Relaxed structures from a DFT study of W on Hf's site near the interface of amorphous HfO2 on monolayer WSe2

They can include metastable forms and reference structures, such as a clean host or a free molecule. Learned potentials proposed many of the starting structures, and made any amorphous part.

A periodic cell (H8Hf49O104Se32W17, charge +2), relaxed in HSE06+D3(BJ):
210
Lattice="13.1978 0 0 0 11.4296 0 0 0 20.1295" pbc="T T T"
Se 6.957 3.536 1.542
Se 8.628 6.426 1.533
Se 1.998 0.679 1.638
Se 5.291 0.712 1.611
Se 8.646 0.689 1.553
Se 11.943 0.692 1.605
Se 0.371 3.538 1.6
Se 3.628 3.514 1.623
Se 10.311 3.533 1.559
Se 1.998 6.411 1.619
Se 5.261 6.402 1.573
Se 11.942 6.401 1.576
Se 0.373 9.265 1.609
Se 3.619 9.303 1.629
Se 6.98 9.292 1.567
Se 10.298 9.277 1.578
W 5.32 2.62 3.243
W 8.634 2.601 3.189
W 3.64 5.436 3.242
W 10.276 5.45 3.194
W 6.97 5.457 3.169
W 5.307 8.336 3.2
W 8.629 8.325 3.198
W 11.919 8.299 3.241
W 6.99 11.193 3.216
W 10.277 11.175 3.235
W 1.996 2.581 3.282
W 11.918 2.593 3.253
W 0.351 5.444 3.253
W 2.011 8.315 3.275
W 0.363 11.157 3.285
W 3.66 11.178 3.288
Se 7.012 3.577 4.832
Se 5.327 6.417 4.811
Se 8.614 6.404 4.82
Se 6.974 9.272 4.849
Se 2.009 0.68 4.944
Se 5.362 0.722 4.905
Se 8.628 0.716 4.87
Se 11.901 0.693 4.916
Se 3.654 3.544 4.903
Se 0.343 3.553 4.922
Se 10.249 3.564 4.866
Se 1.995 6.394 4.898
Se 11.888 6.394 4.893
Se 0.35 9.243 4.925
Se 3.687 9.254 4.913
Se 10.26 9.261 4.881
H 5.92 6.587 6.991
H 2.945 5.747 7.053
O 5.448 3.409 7.276
H 8.524 7.07 7.27
H 0.458 0.338 7.559
O 3.589 6.076 7.691
O 1.015 2.029 7.794
O 10.999 2.518 7.786
O 0.227 10.85 7.772
O 6.206 6.273 7.861
O 8.443 7.726 7.974
Hf 5.965 1.708 8.091
O 2.83 9.38 8.216
O 4.048 0.917 8.296
O 7.97 1.33 8.458
O 13.118 4.982 8.504
O 1.072 7.619 8.54
Hf 12.733 3.093 8.598
Hf 5.029 4.702 8.709
O 11.974 8.584 8.908
O 10.696 6.349 9.034
O 6.03 11.132 9.002
Hf 2.46 1.89 9.112
O 3.205 3.793 9.13
Hf 3.02 7.48 9.088
Hf 0.66 9.575 9.114
Hf 9.947 2.023 9.29
Hf 10.045 8.214 9.301
O 5.036 8.475 9.269
Hf 4.086 10.427 9.308
Hf 6.86 7.494 9.414
Hf 12.765 6.62 9.546
O 8.784 3.717 9.627
O 5.868 2.922 9.703
O 9.882 11.25 9.677
O 8.162 9.198 9.841
Hf 7.821 11.217 9.872
O 2.295 11.427 10.013
O 11.827 1.343 10.152
O 0.894 2.898 10.236
O 6.512 5.569 10.191
O 4.086 6.033 10.238
O 11.312 3.627 10.319
Hf 9.943 5.16 10.607
O 1.648 6.21 10.601
O 2.283 9.002 10.624
O 8.829 7.039 10.737
O 13.037 10.552 10.886
Hf 7.343 3.26 11.046
Hf 2.408 4.34 11.011
O 8.362 1.397 11.11
O 3.293 2.233 11.149
O 13.158 8.013 11.199
O 10.523 8.994 11.214
Hf 11.16 11.158 11.261
O 11.596 6.07 11.387
O 4.526 10.494 11.45
O 6.408 7.944 11.596
O 7.082 10.428 11.724
Hf 12.65 2.656 11.765
Hf 5.298 6.045 11.883
Hf 1.574 10.945 11.905
Hf 8.528 8.762 12.05
O 8.856 4.335 12.127
Hf 1.693 7.7 12.099
O 6.3 1.868 12.354
O 0.911 4.188 12.387
O 3.78 4.763 12.416
O 4.069 8.029 12.361
Hf 4.378 1.335 12.473
O 6.35 4.419 12.502
O 11.198 1.307 12.586
W 5.389 9.329 12.62
O 0.693 1.199 12.684
Hf 11.714 7.632 12.679
O 9.382 10.643 12.887
Hf 7.677 0.506 13.144
O 1.42 9.405 13.207
O 2.939 0.19 13.276
O 11.779 3.708 13.3
O 0.441 7 13.536
O 9.752 8.079 13.548
O 5.598 11.174 13.571
O 7.112 8.936 13.674
O 8.585 2.242 13.798
O 12.001 9.435 13.762
Hf 7.862 4.216 13.95
O 3.704 2.485 14.004
Hf 0.01 5.008 14.11
O 7.975 6.224 14.133
O 5.23 6.34 14.053
Hf 10.562 2.391 14.215
O 11.42 6.19 14.154
Hf 4.278 4.387 14.445
Hf 1.849 1.529 14.478
O 4.835 9.032 14.485
O 2.686 5.646 14.589
O 0.644 3.081 14.832
Hf 10.32 9.961 14.797
O 7.624 0.043 15.131
O 10.529 0.565 15.089
O 6.226 3.9 15.073
O 9.598 4.259 15.147
Hf 6.637 7.53 15.114
Hf 9.75 6.481 15.202
Hf 0.384 9.334 15.174
Hf 3.488 7.289 15.323
O 1.209 11.254 15.441
Hf 5.61 10.804 15.589
O 2.228 8.713 15.827
O 10.208 8.304 16.014
O 11.452 2.609 16.103
O 13.126 5.142 16.114
O 11.961 10.174 16.189
O 5.192 7.147 16.427
O 2.273 2.086 16.47
O 4.202 4.016 16.532
O 7.937 6.911 16.474
O 13.174 7.849 16.648
O 6.588 9.401 16.607
O 6.023 1.158 16.691
O 3.995 11.109 16.815
O 8.08 2.877 16.887
Hf 0.194 3.22 16.909
O 9.54 10.658 16.934
Hf 11.385 0.58 17.046
Hf 8.217 0.799 17.027
Hf 6.157 3.408 17.078
O 10.129 5.826 17.133
O 2.954 6.566 17.099
Hf 10.066 3.727 17.282
Hf 1.9 0.156 17.415
O 0.045 1.184 17.575
Hf 12.406 6.176 17.827
O 9.919 1.653 17.925
Hf 1.708 8.011 17.875
Hf 10.573 9.011 17.891
O 6.439 5.157 18.029
Hf 3.167 3.134 18.087
O 11.879 4.138 18.134
Hf 4.713 6.453 18.256
O 1.355 9.948 18.285
O 1.38 3.776 18.362
Hf 8.127 6.419 18.353
Hf 5.011 0.533 18.467
O 7.26 0.032 18.593
Hf 6.932 9.418 18.613
O 5.181 2.603 18.659
O 8.771 8.425 18.665
O 3.065 1.151 18.792
O 11.34 7.525 18.808
O 11.475 10.678 18.762
O 0.775 6.628 18.886
O 6.415 7.473 18.94
O 8.961 4.57 18.951
O 3.609 8.051 18.972
H 12.355 10.573 19.14
O 3.597 4.964 19.164
H 4.081 8.889 19.209
O 5.156 10.107 19.187
H 2.689 5.285 19.302
H 8.47 4.001 19.553

A periodic cell (H8Hf49O104Se32W17, charge +1, net moment 1 μB), relaxed in HSE06+D3(BJ):
210
Lattice="13.1978 0 0 0 11.4296 0 0 0 20.1295" pbc="T T T"
Se 2.002 0.721 1.641
Se 8.65 0.732 1.577
Se 11.94 0.734 1.622
Se 5.306 0.754 1.624
Se 0.373 3.583 1.611
Se 3.64 3.567 1.63
Se 6.967 3.589 1.569
Se 10.309 3.582 1.581
Se 2.009 6.45 1.618
Se 5.283 6.447 1.595
Se 11.939 6.444 1.593
Se 8.632 6.465 1.573
Se 0.37 9.308 1.61
Se 3.632 9.332 1.627
Se 6.99 9.323 1.602
Se 10.293 9.314 1.602
W 8.64 2.643 3.215
W 6.974 5.503 3.209
W 10.281 5.493 3.225
W 5.309 8.371 3.227
W 8.636 8.363 3.236
W 6.994 11.234 3.238
W 2.003 2.625 3.286
W 11.924 2.638 3.268
W 5.327 2.66 3.257
W 0.362 5.49 3.262
W 3.651 5.488 3.257
W 11.924 8.344 3.256
W 2.012 8.356 3.27
W 0.368 11.197 3.292
W 3.665 11.217 3.284
W 10.28 11.215 3.257
Se 2.018 0.722 4.944
Se 11.913 0.735 4.928
Se 5.357 0.76 4.916
Se 8.632 0.756 4.894
Se 0.356 3.598 4.93
Se 3.659 3.588 4.911
Se 7.011 3.612 4.858
Se 10.259 3.604 4.889
Se 2.004 6.447 4.907
Se 8.622 6.444 4.862
Se 11.906 6.44 4.91
Se 5.326 6.459 4.857
Se 0.362 9.285 4.931
Se 3.675 9.302 4.914
Se 6.973 9.316 4.877
Se 10.273 9.304 4.909
H 2.807 5.193 7.205
H 5.683 6.883 7.2
O 5.501 3.41 7.344
H 8.44 7.129 7.294
H 0.387 0.203 7.579
O 3.46 5.73 7.66
O 0.964 1.981 7.799
O 10.967 2.521 7.78
O 0.179 10.706 7.759
O 8.373 7.746 8.033
O 5.9 6.55 8.08
O 3.837 8.847 8.113
Hf 5.942 1.676 8.161
O 4.043 0.851 8.321
O 13.127 4.974 8.431
O 1.03 7.706 8.419
O 7.945 1.279 8.482
Hf 12.705 3.086 8.596
Hf 5.01 4.671 8.784
Hf 2.902 7.31 8.929
O 11.895 8.583 8.872
O 10.662 6.331 9.031
Hf 2.407 1.761 9.114
O 6.02 11.081 9.072
Hf 9.916 1.991 9.275
O 3.285 3.617 9.296
Hf 10.017 8.203 9.347
Hf 0.492 9.573 9.283
Hf 4.107 10.319 9.362
Hf 12.736 6.611 9.483
O 8.787 3.704 9.644
Hf 6.971 7.461 9.616
O 2.107 11.193 9.715
O 9.867 11.226 9.677
O 5.859 2.877 9.771
Hf 7.819 11.173 9.933
O 8.19 9.168 9.977
O 11.772 1.357 10.14
O 0.889 2.904 10.221
O 6.457 5.553 10.249
O 3.982 6.023 10.233
O 11.357 3.661 10.31
O 2.446 8.871 10.308
O 5.431 8.664 10.395
O 1.522 6.177 10.512
Hf 9.971 5.133 10.645
O 8.773 6.97 10.723
Hf 2.33 4.404 10.974
O 0.012 8.111 11.028
O 13.053 10.664 10.974
O 8.342 1.363 11.127
Hf 7.353 3.249 11.089
O 3.034 1.664 11.177
O 10.559 8.972 11.218
O 11.653 6.103 11.329
Hf 11.134 11.17 11.304
O 4.263 10.71 11.439
Hf 12.649 2.694 11.784
O 7.054 10.362 11.796
Hf 1.712 11.213 11.844
Hf 5.216 6.018 11.945
Hf 1.795 7.847 12.006
O 8.909 4.28 12.144
Hf 8.613 8.746 12.231
O 3.806 4.583 12.342
O 6.293 1.877 12.391
O 0.931 4.17 12.393
O 6.614 7.794 12.37
W 5.296 9.334 12.369
Hf 4.384 1.239 12.537
O 6.404 4.429 12.506
O 3.884 7.85 12.486
O 11.226 1.342 12.581
Hf 11.857 7.639 12.647
O 0.72 1.282 12.738
O 9.457 10.679 12.803
O 1.435 9.541 12.974
Hf 7.65 0.498 13.153
O 11.843 3.716 13.344
O 0.577 7.015 13.391
O 9.953 7.838 13.409
O 2.936 0.158 13.465
O 5.575 11.149 13.512
O 8.631 2.22 13.778
O 11.975 9.422 13.806
O 3.674 2.45 14.03
Hf 7.859 4.156 13.977
O 8.066 6.137 14.082
O 5.206 6.184 14.053
Hf 10.601 2.387 14.229
Hf 0.159 5.043 14.151
O 11.605 6.183 14.19
O 8.023 9.083 14.242
O 5.103 8.954 14.348
Hf 4.227 4.333 14.473
O 2.655 5.601 14.533
Hf 1.848 1.527 14.554
Hf 10.145 9.921 14.806
O 0.679 3.111 14.887
Hf 6.767 7.574 14.856
O 7.547 0.185 15.127
O 10.574 0.525 15.055
O 6.202 3.797 15.051
Hf 9.838 6.442 15.132
Hf 3.586 7.316 15.117
O 9.645 4.225 15.151
Hf 0.338 9.378 15.175
O 1.143 11.271 15.507
O 2.253 8.7 15.624
Hf 5.576 10.813 15.566
O 10.286 8.246 15.973
O 11.481 2.59 16.125
O 0.021 5.149 16.166
O 5.293 7.278 16.274
O 11.929 10.135 16.277
O 7.964 6.966 16.351
O 2.268 2.098 16.536
O 4.193 4.006 16.545
O 0.023 7.851 16.578
O 5.996 1.16 16.727
O 6.569 9.613 16.733
O 3.968 11.12 16.815
O 8.079 2.876 16.881
O 3.054 6.594 16.923
O 9.483 10.63 16.858
Hf 11.383 0.572 17.023
Hf 0.21 3.221 16.959
Hf 8.18 0.788 17.054
Hf 6.151 3.382 17.062
O 10.135 5.83 17.109
Hf 10.068 3.725 17.279
Hf 1.886 0.168 17.47
O 0.025 1.178 17.639
Hf 1.793 7.983 17.726
Hf 12.45 6.192 17.814
Hf 10.606 9.015 17.837
O 9.904 1.638 17.898
O 6.47 5.179 17.907
Hf 3.183 3.158 18.142
O 11.881 4.163 18.14
Hf 4.79 6.497 18.064
Hf 8.15 6.461 18.207
O 1.427 9.891 18.226
O 1.383 3.749 18.444
Hf 5.011 0.527 18.477
O 8.799 8.431 18.625
O 7.274 0.094 18.683
O 5.19 2.613 18.684
Hf 6.954 9.462 18.665
O 3.074 1.154 18.837
O 0.871 6.626 18.794
O 11.418 7.573 18.787
O 11.336 10.723 18.789
O 8.955 4.613 18.921
O 6.442 7.491 18.869
O 3.655 8.04 18.87
O 3.658 5.044 19.087
H 4.101 8.873 19.158
H 2.769 5.402 19.255
O 5.166 10.13 19.254
H 12.152 10.678 19.295
H 8.418 4.067 19.505

A periodic cell (H8Hf49O104Se32W17, charge +1, net moment 1 μB), relaxed in HSE06+D3(BJ):
210
Lattice="13.1978 0 0 0 11.4296 0 0 0 20.1295" pbc="T T T"
Se 6.961 3.535 1.546
Se 8.632 6.423 1.539
Se 2.003 0.677 1.636
Se 5.297 0.709 1.614
Se 8.649 0.687 1.556
Se 11.945 0.69 1.604
Se 0.375 3.537 1.599
Se 3.635 3.514 1.622
Se 10.313 3.532 1.56
Se 2.004 6.41 1.615
Se 5.268 6.401 1.575
Se 11.944 6.4 1.576
Se 0.376 9.264 1.608
Se 3.626 9.3 1.628
Se 6.985 9.288 1.572
Se 10.3 9.274 1.58
W 5.324 2.618 3.245
W 8.638 2.599 3.192
W 3.644 5.435 3.242
W 10.28 5.448 3.197
W 6.974 5.455 3.175
W 5.311 8.334 3.204
W 8.633 8.323 3.204
W 11.923 8.298 3.242
W 6.993 11.189 3.22
W 10.281 11.173 3.237
W 2.001 2.58 3.28
W 11.922 2.592 3.253
W 0.356 5.443 3.251
W 2.015 8.313 3.273
W 0.366 11.156 3.284
W 3.663 11.175 3.288
Se 7.015 3.574 4.837
Se 5.328 6.414 4.815
Se 8.619 6.401 4.826
Se 2.012 0.68 4.944
Se 5.364 0.719 4.906
Se 8.633 0.714 4.874
Se 11.907 0.692 4.917
Se 3.657 3.543 4.904
Se 0.349 3.553 4.92
Se 10.255 3.562 4.869
Se 1.998 6.393 4.897
Se 11.896 6.393 4.894
Se 0.356 9.242 4.924
Se 3.689 9.252 4.915
Se 6.978 9.269 4.854
Se 10.266 9.26 4.885
H 5.88 6.597 7.017
H 2.887 5.697 7.12
O 5.447 3.414 7.274
H 8.513 7.041 7.3
H 0.426 0.335 7.556
O 3.572 6.068 7.685
O 0.192 10.843 7.746
O 0.993 2.046 7.785
O 10.987 2.519 7.799
O 6.186 6.268 7.872
O 8.432 7.712 7.987
Hf 5.967 1.712 8.092
O 2.814 9.39 8.222
O 4.047 0.929 8.303
O 7.974 1.338 8.455
O 13.117 4.993 8.515
O 1.071 7.629 8.547
Hf 12.718 3.11 8.608
Hf 5.018 4.697 8.725
O 11.97 8.589 8.915
O 10.697 6.353 9.04
O 6.046 11.131 8.958
Hf 2.439 1.878 9.106
O 3.193 3.795 9.147
Hf 3.026 7.5 9.082
Hf 0.682 9.6 9.112
O 5.036 8.503 9.225
Hf 9.933 2.023 9.309
Hf 10.041 8.215 9.307
Hf 4.106 10.439 9.317
Hf 6.839 7.485 9.437
O 8.778 3.725 9.624
Hf 12.768 6.644 9.563
O 5.845 2.903 9.704
O 9.873 11.238 9.686
O 8.152 9.192 9.845
Hf 7.816 11.216 9.876
O 2.208 11.401 9.934
O 11.805 1.333 10.176
O 0.872 2.889 10.235
O 6.52 5.506 10.197
O 4.131 6.091 10.208
O 11.304 3.622 10.326
Hf 9.938 5.162 10.608
O 1.675 6.205 10.614
O 2.292 9.004 10.632
O 8.825 7.03 10.741
O 13.035 10.544 10.9
Hf 7.316 3.293 11.039
Hf 2.377 4.322 11.018
O 8.358 1.416 11.1
O 3.251 2.174 11.13
O 13.176 7.994 11.204
O 10.521 8.984 11.216
Hf 11.158 11.136 11.274
O 11.59 6.064 11.394
O 4.487 10.62 11.4
O 6.372 7.91 11.536
O 7.081 10.449 11.716
Hf 12.639 2.634 11.776
Hf 5.282 6.069 11.887
Hf 1.603 10.938 11.885
Hf 8.505 8.748 12.046
O 8.85 4.332 12.127
Hf 1.76 7.701 12.121
O 6.29 1.881 12.341
Hf 4.383 1.264 12.426
O 0.893 4.17 12.39
O 3.774 4.747 12.384
O 6.337 4.427 12.524
O 3.981 7.954 12.475
O 11.209 1.278 12.619
W 5.38 9.349 12.644
O 0.705 1.194 12.673
Hf 11.738 7.632 12.668
O 9.374 10.637 12.886
Hf 7.662 0.513 13.136
O 1.391 9.413 13.196
O 2.927 0.167 13.299
O 11.77 3.697 13.306
O 0.465 6.989 13.538
O 9.752 8.071 13.54
O 5.585 11.209 13.584
O 7.111 8.899 13.653
O 8.584 2.236 13.802
O 11.986 9.442 13.753
Hf 7.86 4.209 13.946
O 3.695 2.462 13.973
Hf 0.01 5.003 14.11
O 7.986 6.211 14.132
O 5.251 6.307 14.066
Hf 10.556 2.379 14.224
O 11.433 6.189 14.154
Hf 4.295 4.349 14.413
Hf 1.858 1.521 14.462
O 4.83 9 14.547
O 2.713 5.602 14.588
O 0.643 3.074 14.831
Hf 10.306 9.954 14.786
O 7.632 0.011 15.123
O 10.471 0.562 15.124
O 6.238 3.862 15.075
Hf 6.636 7.522 15.101
O 9.603 4.247 15.15
Hf 9.756 6.474 15.189
Hf 0.383 9.336 15.154
Hf 3.511 7.275 15.278
O 1.208 11.242 15.442
Hf 5.602 10.773 15.576
O 2.205 8.671 15.8
O 10.204 8.298 16.004
O 11.459 2.592 16.107
O 13.13 5.134 16.118
O 11.951 10.176 16.172
O 5.198 7.134 16.423
O 2.271 2.073 16.466
O 4.213 3.984 16.519
O 7.943 6.901 16.467
O 6.612 9.393 16.611
O 6.029 1.142 16.685
O 13.141 7.855 16.66
O 3.995 11.091 16.814
O 8.089 2.861 16.893
Hf 0.201 3.206 16.901
Hf 8.222 0.782 17.01
O 9.541 10.636 16.983
Hf 11.382 0.565 17.059
Hf 6.162 3.391 17.075
O 10.137 5.818 17.127
O 2.965 6.56 17.082
Hf 10.071 3.716 17.278
Hf 1.902 0.145 17.408
O 0.047 1.172 17.58
Hf 12.404 6.163 17.828
Hf 1.712 7.992 17.843
O 9.924 1.643 17.936
Hf 10.599 8.988 17.877
O 6.442 5.143 18.027
Hf 3.176 3.119 18.072
O 11.883 4.125 18.137
Hf 4.715 6.449 18.239
Hf 8.13 6.412 18.338
O 1.363 9.932 18.275
O 1.388 3.759 18.36
Hf 5.02 0.515 18.453
O 7.266 0.029 18.59
Hf 6.955 9.411 18.598
O 5.186 2.586 18.66
O 8.787 8.408 18.664
O 3.071 1.137 18.787
O 11.334 7.499 18.827
O 11.521 10.642 18.761
O 8.966 4.564 18.95
O 0.785 6.613 18.873
O 6.423 7.467 18.934
O 3.608 8.042 18.968
H 12.425 10.52 19.079
O 3.6 4.953 19.151
H 4.086 8.879 19.197
O 5.175 10.096 19.188
H 2.688 5.272 19.268
H 8.459 3.991 19.533

A periodic cell (H8Hf49O104Se32W17, net moment 2 μB), relaxed in HSE06+D3(BJ):
210
Lattice="13.1978 0 0 0 11.4296 0 0 0 20.1295" pbc="T T T"
Se 1.999 0.71 1.639
Se 5.303 0.742 1.625
Se 8.646 0.72 1.578
Se 11.935 0.723 1.621
Se 0.37 3.571 1.609
Se 3.638 3.557 1.627
Se 6.963 3.578 1.57
Se 10.305 3.571 1.581
Se 2.007 6.439 1.614
Se 5.28 6.436 1.595
Se 11.934 6.434 1.593
Se 8.629 6.454 1.576
Se 0.366 9.297 1.61
Se 3.631 9.32 1.625
Se 6.986 9.311 1.607
Se 10.287 9.303 1.603
W 8.637 2.632 3.216
W 6.97 5.492 3.211
W 10.278 5.481 3.227
W 5.305 8.359 3.229
W 8.633 8.351 3.241
W 6.989 11.223 3.241
W 2.001 2.614 3.284
W 5.322 2.649 3.258
W 11.92 2.627 3.268
W 0.36 5.48 3.26
W 3.647 5.477 3.256
W 2.009 8.344 3.269
W 11.92 8.333 3.257
W 0.365 11.187 3.29
W 3.662 11.205 3.284
W 10.277 11.204 3.259
Se 2.014 0.712 4.944
Se 5.35 0.749 4.916
Se 8.629 0.745 4.896
Se 11.911 0.724 4.93
Se 0.354 3.588 4.927
Se 3.655 3.578 4.912
Se 7.008 3.6 4.859
Se 10.257 3.591 4.891
Se 2 6.436 4.907
Se 5.32 6.445 4.858
Se 8.618 6.432 4.866
Se 11.904 6.428 4.91
Se 0.36 9.274 4.93
Se 3.67 9.29 4.915
Se 6.968 9.304 4.88
Se 10.271 9.294 4.911
H 5.647 6.938 7.213
O 5.516 3.441 7.339
H 2.745 5.225 7.311
H 8.436 7.122 7.307
H 0.385 0.204 7.597
O 3.445 5.782 7.661
O 0.954 1.997 7.792
O 10.96 2.514 7.794
O 0.165 10.704 7.752
O 8.368 7.753 8.034
O 5.878 6.586 8.08
O 3.798 8.887 8.125
Hf 5.948 1.709 8.17
O 4.044 0.888 8.315
O 13.118 4.986 8.423
O 1.04 7.711 8.444
O 7.945 1.31 8.487
Hf 12.698 3.099 8.599
Hf 5 4.702 8.78
O 11.893 8.589 8.869
O 10.67 6.34 9.039
Hf 2.914 7.345 8.976
Hf 2.399 1.792 9.114
O 6.025 11.103 9.057
Hf 9.923 2.014 9.316
O 3.264 3.66 9.252
Hf 0.484 9.581 9.292
Hf 10.013 8.208 9.352
Hf 4.105 10.376 9.359
Hf 12.74 6.617 9.499
O 8.782 3.739 9.636
Hf 6.963 7.471 9.628
O 2.098 11.229 9.691
O 9.869 11.242 9.698
O 5.834 2.899 9.773
Hf 7.822 11.195 9.94
O 8.183 9.178 9.976
O 11.786 1.352 10.159
O 0.877 2.929 10.212
O 6.452 5.554 10.234
O 3.985 6.024 10.243
O 11.335 3.644 10.309
O 5.41 8.653 10.378
O 2.414 8.908 10.354
O 1.53 6.177 10.539
Hf 9.97 5.141 10.655
O 8.776 6.973 10.714
Hf 2.356 4.392 10.99
O 13.188 8.102 11.035
O 13.068 10.655 10.978
O 8.348 1.407 11.118
Hf 7.339 3.297 11.076
O 3.04 1.775 11.165
O 10.552 8.972 11.217
O 11.665 6.081 11.336
Hf 11.148 11.161 11.321
O 4.179 10.797 11.397
Hf 12.669 2.676 11.789
O 7.072 10.431 11.78
Hf 1.77 11.167 11.838
Hf 5.212 6.06 11.968
Hf 1.79 7.833 12.036
O 8.922 4.273 12.15
Hf 8.594 8.747 12.231
W 5.316 9.363 12.335
O 6.297 1.93 12.39
O 0.945 4.165 12.401
O 3.829 4.571 12.351
O 6.638 7.725 12.394
Hf 4.389 1.26 12.516
O 6.429 4.472 12.504
O 11.246 1.329 12.599
Hf 11.843 7.633 12.646
O 3.814 7.755 12.552
O 0.747 1.266 12.71
O 9.462 10.682 12.811
O 1.408 9.541 13.005
Hf 7.64 0.527 13.148
O 11.851 3.711 13.337
O 0.555 7.031 13.421
O 9.932 7.793 13.377
O 2.946 0.167 13.46
O 5.583 11.218 13.522
O 8.649 2.22 13.794
O 11.945 9.421 13.794
O 3.661 2.451 14.031
Hf 7.853 4.141 13.975
O 8.075 6.106 14.11
O 5.215 6.159 14.082
Hf 10.613 2.389 14.236
Hf 0.166 5.041 14.151
O 11.603 6.169 14.196
O 8.042 9.077 14.244
O 5.152 8.956 14.388
Hf 1.846 1.52 14.534
Hf 4.208 4.334 14.475
O 2.647 5.605 14.528
Hf 6.766 7.569 14.834
Hf 10.124 9.935 14.802
O 0.671 3.1 14.883
O 6.193 3.765 15.042
O 7.575 0.164 15.122
O 10.57 0.528 15.069
Hf 9.838 6.432 15.13
Hf 3.611 7.343 15.07
Hf 0.339 9.371 15.143
O 9.657 4.212 15.164
Hf 5.58 10.788 15.535
O 1.142 11.264 15.495
O 2.252 8.703 15.614
O 10.289 8.245 15.955
O 11.492 2.582 16.135
O 0.035 5.137 16.168
O 5.303 7.286 16.27
O 11.936 10.132 16.268
O 7.969 6.982 16.351
O 2.262 2.095 16.533
O 4.192 4.001 16.551
O 0.023 7.845 16.566
O 6.007 1.157 16.715
O 6.595 9.634 16.749
O 3.974 11.11 16.799
O 8.083 2.87 16.888
O 3.067 6.601 16.895
O 9.492 10.622 16.875
Hf 11.387 0.56 17.027
Hf 8.179 0.778 17.047
Hf 0.217 3.208 16.956
Hf 6.15 3.367 17.05
O 10.135 5.829 17.116
Hf 10.072 3.719 17.279
Hf 1.895 0.154 17.451
O 0.033 1.164 17.64
Hf 1.804 7.978 17.696
Hf 12.461 6.188 17.806
Hf 10.617 9.001 17.818
O 9.908 1.63 17.902
O 6.472 5.17 17.894
Hf 4.79 6.492 18.039
Hf 3.186 3.144 18.138
O 11.887 4.162 18.14
Hf 8.149 6.458 18.193
O 1.439 9.883 18.228
Hf 5.019 0.512 18.452
O 1.384 3.728 18.454
O 8.812 8.422 18.631
O 7.279 0.096 18.69
O 5.191 2.598 18.68
Hf 6.967 9.457 18.662
O 3.081 1.136 18.827
O 0.889 6.616 18.776
O 11.436 7.571 18.786
O 11.366 10.697 18.79
O 8.953 4.607 18.924
O 6.444 7.486 18.865
O 3.657 8.031 18.865
O 3.653 5.041 19.077
H 4.107 8.863 19.146
H 2.761 5.4 19.225
H 12.216 10.619 19.232
O 5.175 10.125 19.259
H 8.395 4.055 19.479
